Relaxed structures from a DFT study of these cases:
- a regular Si-Si bond with added 2 Cl near the interface of nitrided SiO2 on Si(001)
- a regular Si-Si bond near the interface of nitrided SiO2 on Si(001)

They can include metastable forms and reference structures, such as a clean host or a free molecule. Learned potentials proposed many of the starting structures, and made any amorphous part.

A periodic cell (Cl2H5N9O79Si169, charge +1, net moment 1 μB), relaxed in HSE06:
264
Lattice="12.1738 0 0 0 12.1738 0 0.1774 0.0424 29.7856" pbc="T T T"
O 0.739 5.767 0.146
O 4.866 9.846 0.208
O 7.213 2.608 0.327
Si 1.609 0.292 0.389
Si 10.7 11.723 0.361
Si 8.762 3.049 0.586
Si 4.026 5.391 0.565
Si 10.766 7.886 0.621
Si 6.362 10.359 0.643
Si 5.784 1.918 0.673
O 1.279 3.419 0.669
Si 8.491 7.016 0.768
Si 3.421 9.282 0.756
Si 0.075 6.346 1.566
Si 9.791 1.263 1.749
Si 1.408 2.213 1.762
Si 10.947 9.883 1.825
Si 4.856 3.673 1.899
Si 8.615 4.973 1.895
Si 3.762 7.293 1.891
Si 7.351 8.655 1.94
Si 6.107 0.047 2.008
Si 2.418 10.945 1.981
Si 11.64 1.854 3.102
Si 10.567 5.45 3.085
Si 1.839 6.77 3.121
Si 8.027 0.626 3.217
Si 3.083 2.984 3.244
Si 6.737 4.336 3.188
Si 5.557 7.925 3.254
Si 9.172 9.302 3.257
Si 0.595 10.315 3.253
Si 4.241 11.659 3.294
Si 9.866 7.338 4.429
Si 0.035 0.044 4.519
Si 7.383 2.491 4.513
Si 11.064 3.663 4.513
Si 2.436 4.9 4.467
Si 6.154 6.112 4.593
Si 1.254 8.519 4.578
Si 4.9 9.78 4.553
Si 3.705 1.264 4.672
Si 8.578 11.048 4.656
Si 8.038 6.734 5.841
Si 1.837 0.65 5.924
Si 5.579 1.879 5.916
Si 9.209 3.102 5.863
Si 0.674 4.298 5.889
Si 4.272 5.505 5.858
Si 11.603 7.935 5.901
Si 3.089 9.16 5.898
Si 6.721 10.399 5.918
Si 10.427 11.642 5.939
Si 4.918 3.702 7.235
Si 8.603 4.923 7.234
Si 0.051 6.117 7.245
Si 3.701 7.332 7.232
Si 7.388 8.55 7.208
Si 11.016 9.781 7.244
Si 2.474 10.989 7.238
Si 6.142 0.051 7.27
Si 9.811 1.301 7.254
Si 1.281 2.497 7.264
Si 7.986 0.662 8.588
Si 11.628 1.917 8.606
Si 3.116 3.086 8.618
Si 6.745 4.32 8.572
Si 10.411 5.531 8.607
Si 1.881 6.737 8.589
Si 5.555 7.939 8.556
Si 9.184 9.179 8.587
Si 0.664 10.389 8.588
Si 4.295 11.616 8.586
Si 0.087 0.073 9.907
Si 7.368 2.488 9.921
Si 6.124 6.129 9.942
Si 1.256 8.564 9.929
Si 4.93 9.774 9.895
Si 8.59 11.01 9.934
Si 3.709 1.249 9.967
Si 11.038 3.734 9.969
Si 2.518 4.934 9.959
Si 9.784 7.358 9.952
Si 3.098 9.165 11.24
Si 10.444 11.644 11.233
Si 1.875 0.656 11.319
Si 5.565 1.845 11.284
Si 9.191 3.115 11.271
Si 0.704 4.336 11.31
Si 7.945 6.718 11.284
Si 11.608 7.985 11.298
Si 6.737 10.413 11.256
Si 4.318 5.563 11.354
Si 9.863 1.297 12.571
Si 4.979 3.679 12.614
Si 12.237 6.166 12.645
Si 7.274 8.553 12.568
Si 11.029 9.855 12.609
Si 2.501 10.958 12.608
Si 6.18 0.034 12.676
Si 1.318 2.509 12.666
Si 8.577 4.907 12.658
Si 3.614 7.412 12.701
Si 9.114 9.242 13.803
Si 8.096 0.677 13.939
Si 11.637 1.919 13.97
Si 3.198 3.084 13.982
Si 6.776 4.246 14.021
Si 10.42 5.531 13.972
Si 5.444 8.085 14.004
Si 0.71 10.341 13.991
Si 4.29 11.601 13.98
Si 1.784 6.789 14.115
Si 9.798 7.461 15.137
Si 0.352 0.125 15.157
Si 5.953 6.107 15.195
Si 3.821 1.263 15.341
Si 2.515 4.88 15.316
Si 8.441 10.952 15.262
Si 7.459 2.412 15.389
Si 11.068 3.759 15.374
Si 4.869 9.905 15.501
Si 1.073 8.582 15.568
Si 7.71 7.232 16.065
H 11.37 11.268 16.13
Si 5.806 1.286 16.594
Si 0.888 3.865 16.63
Si 1.937 0.919 16.651
Si 9.372 2.86 16.692
Si 4.136 5.868 16.675
Si 10.181 10.445 16.739
Si 6.554 11.197 16.66
Si 11.175 8.268 16.85
Si 3.106 8.911 16.778
O 3.651 7.387 16.991
O 7.194 8.461 16.991
Cl 10.541 1.247 17.217
O 1.407 2.396 17.154
Cl 8.412 5.794 17.521
O 0.643 4.789 17.939
O 2.253 12.114 17.932
H 5.602 1.804 17.973
O 9.001 3.352 18.222
O 4.325 5.222 18.168
N 7.145 10.786 18.327
N 3.004 9.491 18.433
N 9.87 10.875 18.383
Si 7.006 9.088 18.484
O 0.387 10.397 18.492
Si 1.939 10.793 18.817
O 5.572 8.685 19.047
Si 8.463 11.591 19.118
O 8.282 1.063 19.25
Si 11.191 7.46 19.291
O 8.173 8.28 19.323
Si 11.206 10.45 19.378
Si 0.839 5.18 19.483
Si 8.429 6.708 19.497
Si 8.419 2.665 19.569
O 0.451 6.759 19.591
Si 4.052 8.719 19.598
Si 3.829 5.571 19.685
O 6.948 3.308 19.909
N 9.986 6.229 19.914
O 3.712 7.167 19.926
O 2.357 4.945 19.963
O 7.111 5.993 19.974
N 11.028 8.923 20.213
O 11.911 4.351 20.334
O 1.993 11.075 20.403
O 11.247 11.675 20.438
Si 6.506 4.658 20.695
O 4.907 4.848 20.661
O 8.656 11.17 20.683
Si 10.412 4.732 20.83
N 9.418 3.247 20.881
O 4.016 9.592 20.964
Si 10.006 11.626 21.489
Si 2.901 10.563 21.642
Si 10.73 8.941 21.923
O 7.251 4.768 22.119
O 9.817 0.849 22.173
O 9.402 8.12 22.317
O 3.469 11.903 22.326
Si 9.297 2.343 22.404
O 10.495 5.26 22.362
O 10.43 10.441 22.472
O 2.107 9.683 22.726
O 12.001 8.414 22.758
O 5.823 0.459 23.119
O 7.826 2.175 23.087
O 10.35 2.942 23.451
O 5.388 5.558 23.523
Si 6.987 5.581 23.496
O 7.409 7.142 23.54
Si 4.285 0.275 23.595
O 0.392 4.367 23.703
Si 10.964 4.412 23.664
Si 0.964 9.101 23.69
Si 8.7 8.096 23.795
Si 6.96 1.167 24.034
O 2.859 5.229 24.053
O 3.83 1.727 24.184
O 8.369 9.584 24.363
O 0.398 10.294 24.601
O 7.893 12.181 24.604
O 7.718 4.767 24.678
Si 4.327 5.412 24.699
H 9.601 7.441 24.733
O 1.492 7.936 24.672
Si 1.554 4.616 24.781
O 4.125 11.349 24.768
O 10.321 4.989 25.015
O 10.274 11.393 25.097
Si 8.721 10.943 25.197
O 6.155 1.905 25.267
Si 4.603 2.42 25.462
O 4.645 4.04 25.494
O 1.881 3.277 25.601
O 4.481 6.743 25.597
Si 8.924 4.606 25.752
Si 11.657 10.909 25.77
O 1.079 5.648 25.901
O 5.331 9.355 25.921
Si 0.914 7.223 26.009
O 11.514 7.454 26.233
Si 4.334 10.62 26.178
O 8.999 3.101 26.319
Si 5.245 7.838 26.519
O 0.332 12.055 26.515
O 6.732 7.341 26.82
O 2.96 9.973 26.753
O 8.369 10.738 26.753
N 3.764 2.022 26.928
O 11.259 9.87 26.93
O 8.686 5.614 26.966
Si 2.288 2.912 27.124
O 9.215 8.164 27.245
O 1.699 7.745 27.302
Si 10.808 8.391 27.337
O 4.83 11.723 27.271
O 10.787 1.477 27.505
Si 8.131 7.007 27.533
Si 9.381 2.236 27.64
Si 12.232 0.838 27.794
O 1.143 2.01 27.773
O 4.295 7.954 27.826
Si 2.86 8.723 27.787
N 8.226 1.018 27.913
H 7.261 1.314 27.855
Si 4.207 0.826 28.074
O 2.346 4.227 28.087
Si 8.446 11.523 28.167
O 11.32 8.078 28.819
O 9.547 3.294 28.87
O 9.867 11.311 28.934
O 2.948 0.413 29.003
O 5.352 1.464 29.02
O 7.91 6.858 29.108
O 7.304 10.819 29.062
H 5.1 5.635 29.185
O 2.555 9.191 29.284
N 0.208 0.104 29.372
Si 2.084 4.701 29.632

A periodic cell (H5N9O79Si169), relaxed in r2SCAN:
262
Lattice="12.1738 0 0 0 12.1738 0 0.1774 0.0424 29.7856" pbc="T T T"
O 0.743 5.771 0.131
O 4.857 9.851 0.169
O 7.207 2.594 0.3
Si 10.687 11.732 0.337
Si 1.602 0.293 0.371
Si 8.754 3.057 0.549
Si 4.034 5.389 0.545
O 1.296 3.412 0.631
Si 10.77 7.88 0.595
Si 6.353 10.373 0.611
Si 5.774 1.916 0.661
Si 8.487 7.001 0.724
Si 3.414 9.28 0.727
Si 0.074 6.339 1.559
Si 9.784 1.27 1.73
Si 1.409 2.216 1.743
Si 10.939 9.879 1.801
Si 4.85 3.668 1.894
Si 8.608 4.969 1.88
Si 3.757 7.292 1.874
Si 7.346 8.649 1.896
Si 6.096 0.042 2.001
Si 2.41 10.938 1.963
Si 11.638 1.848 3.092
Si 10.558 5.438 3.084
Si 1.838 6.756 3.119
Si 8.022 0.621 3.21
Si 3.077 2.975 3.243
Si 6.734 4.325 3.188
Si 5.559 7.92 3.236
Si 9.163 9.286 3.237
Si 0.588 10.304 3.241
Si 4.232 11.644 3.292
Si 9.854 7.327 4.433
Si 0.029 0.031 4.519
Si 7.375 2.477 4.523
Si 11.053 3.649 4.518
Si 2.428 4.885 4.479
Si 6.147 6.106 4.591
Si 1.248 8.507 4.578
Si 4.895 9.763 4.558
Si 8.575 11.031 4.649
Si 3.694 1.248 4.676
Si 1.83 0.627 5.939
Si 5.569 1.858 5.932
Si 9.203 3.078 5.88
Si 0.663 4.276 5.906
Si 4.269 5.489 5.87
Si 8.027 6.717 5.855
Si 11.597 7.916 5.907
Si 3.084 9.136 5.914
Si 6.719 10.382 5.927
Si 10.425 11.616 5.949
Si 7.375 8.532 7.231
Si 6.137 0.027 7.294
Si 9.801 1.269 7.276
Si 1.263 2.469 7.29
Si 4.91 3.684 7.256
Si 8.595 4.902 7.251
Si 12.213 6.098 7.264
Si 3.689 7.304 7.261
Si 11.016 9.754 7.27
Si 2.469 10.965 7.263
Si 7.98 0.631 8.626
Si 11.614 1.873 8.646
Si 3.1 3.068 8.641
Si 6.74 4.296 8.599
Si 10.403 5.504 8.633
Si 1.865 6.706 8.627
Si 5.543 7.911 8.593
Si 9.178 9.147 8.615
Si 0.671 10.344 8.631
Si 4.292 11.586 8.621
Si 4.91 9.741 9.948
Si 0.064 0.014 9.957
Si 3.701 1.233 9.99
Si 7.367 2.466 9.958
Si 11.021 3.7 10.004
Si 2.494 4.902 10.006
Si 6.127 6.102 9.983
Si 9.775 7.326 9.99
Si 1.262 8.521 10
Si 8.573 10.967 9.975
Si 1.869 0.619 11.342
Si 5.551 1.838 11.314
Si 9.183 3.098 11.327
Si 7.953 6.674 11.342
Si 3.106 9.112 11.342
Si 6.725 10.355 11.307
Si 10.423 11.569 11.302
Si 0.677 4.291 11.369
Si 4.306 5.541 11.383
Si 11.599 7.93 11.354
Si 9.842 1.249 12.6
Si 4.979 3.683 12.649
Si 7.271 8.496 12.643
Si 1.302 2.447 12.714
Si 12.209 6.113 12.72
Si 10.976 9.764 12.707
Si 2.482 10.942 12.67
Si 6.151 12.178 12.678
Si 8.581 4.881 12.752
Si 3.685 7.359 12.817
Si 8.041 0.672 13.935
Si 11.596 1.877 14.034
Si 3.191 3.063 13.996
Si 9.078 9.103 13.956
Si 4.29 11.562 14.027
Si 6.749 4.238 14.093
Si 10.441 5.437 14.109
Si 1.794 6.742 14.14
Si 0.669 10.314 14.062
Si 5.547 7.971 14.177
Si 0.227 0.075 15.298
Si 2.507 4.841 15.344
Si 9.759 7.313 15.333
Si 8.45 10.967 15.255
Si 3.816 1.251 15.364
Si 7.497 2.421 15.387
Si 10.97 3.599 15.514
Si 6.144 6.042 15.475
Si 4.931 9.874 15.545
Si 1.131 8.559 15.585
H 11.303 11.687 16.306
Si 5.825 1.302 16.594
Si 1.929 0.925 16.709
Si 0.85 3.849 16.654
Si 4.149 5.822 16.705
Si 7.918 6.962 16.698
Si 10.187 10.514 16.733
Si 6.585 11.21 16.703
Si 9.388 2.404 16.771
Si 11.243 8.317 16.841
Si 3.151 8.891 16.799
O 3.66 7.354 17.011
O 7.267 8.493 17.01
O 1.38 2.384 17.227
O 0.721 4.854 17.927
H 5.612 1.814 17.976
O 2.29 12.124 17.976
O 8.929 3.334 18.145
O 4.223 5.17 18.204
N 9.911 10.981 18.349
N 2.995 9.483 18.449
N 7.156 10.795 18.364
Si 7.029 9.081 18.52
O 0.391 10.437 18.481
Si 1.948 10.788 18.832
Si 8.392 6.646 18.994
O 5.55 8.706 19.013
Si 8.466 11.625 19.115
Si 11.152 7.481 19.249
O 8.294 1.071 19.277
O 8.109 8.239 19.415
Si 11.214 10.484 19.377
Si 8.379 2.691 19.519
Si 0.829 5.22 19.489
O 7.146 5.763 19.507
O 0.418 6.797 19.612
Si 4.059 8.727 19.609
Si 3.799 5.582 19.721
N 9.937 6.199 19.657
O 6.888 3.214 19.965
O 3.699 7.185 19.95
O 2.323 4.984 20.054
N 11 8.954 20.194
O 11.878 4.355 20.27
O 1.98 11.065 20.421
O 11.264 11.706 20.446
Si 6.534 4.693 20.547
Si 10.358 4.786 20.689
O 4.935 4.907 20.664
O 8.688 11.156 20.666
N 9.393 3.287 20.814
O 4.038 9.615 20.973
Si 10.011 11.655 21.489
Si 2.921 10.583 21.646
O 7.324 5.017 21.932
Si 10.722 8.967 21.908
O 9.779 0.883 22.16
O 10.489 5.341 22.229
Si 9.289 2.405 22.332
O 9.414 8.136 22.342
O 3.489 11.942 22.303
O 10.44 10.471 22.479
O 12.018 8.445 22.723
O 2.143 9.718 22.754
O 5.847 0.498 23.115
O 7.82 2.266 23.055
O 10.365 3.016 23.357
Si 7.012 5.65 23.385
Si 10.981 4.495 23.526
O 5.42 5.484 23.466
Si 4.303 0.319 23.572
O 0.415 4.433 23.598
O 7.344 7.23 23.553
Si 0.972 9.116 23.672
Si 8.665 8.152 23.789
Si 6.982 1.241 24.009
O 2.877 5.251 24.021
O 3.848 1.776 24.158
O 8.346 9.658 24.326
O 7.782 4.805 24.536
O 7.937 0.099 24.59
Si 4.355 5.426 24.648
O 1.503 7.939 24.641
O 0.402 10.293 24.608
Si 1.551 4.64 24.717
H 9.523 7.498 24.769
O 4.119 11.397 24.751
O 10.368 5.059 24.907
O 10.288 11.423 25.1
Si 8.724 11 25.17
O 6.173 1.963 25.258
Si 4.613 2.461 25.447
O 4.638 4.082 25.51
O 4.528 6.789 25.501
O 1.86 3.295 25.551
Si 8.971 4.658 25.635
Si 11.67 10.93 25.768
O 1.051 5.652 25.851
O 5.347 9.395 25.885
Si 0.908 7.23 25.971
Si 4.335 10.647 26.149
O 9.043 3.156 26.241
O 11.511 7.496 26.202
Si 5.268 7.868 26.46
O 0.35 12.088 26.495
O 2.961 9.982 26.72
O 8.351 10.767 26.722
O 6.754 7.382 26.784
N 3.752 2.042 26.901
O 8.722 5.665 26.853
O 11.278 9.91 26.954
Si 2.276 2.942 27.079
O 1.708 7.733 27.268
O 9.227 8.213 27.271
Si 10.825 8.421 27.331
O 4.832 11.742 27.253
O 10.783 1.507 27.479
Si 8.155 7.025 27.485
Si 9.379 2.283 27.574
Si 2.868 8.719 27.744
Si 12.23 0.868 27.773
N 8.217 1.064 27.839
H 7.252 1.358 27.759
O 1.138 2.047 27.757
O 4.307 7.955 27.767
Si 4.192 0.844 28.049
O 2.338 4.264 28.041
Si 8.427 11.567 28.127
O 9.518 3.33 28.823
O 11.362 8.07 28.799
O 9.845 11.347 28.903
O 2.93 0.41 28.969
O 5.332 1.478 29.006
O 7.278 10.875 29.029
O 7.927 6.801 29.056
H 5.12 5.63 29.171
O 2.557 9.179 29.247
N 0.198 0.119 29.349
Si 2.092 4.709 29.599
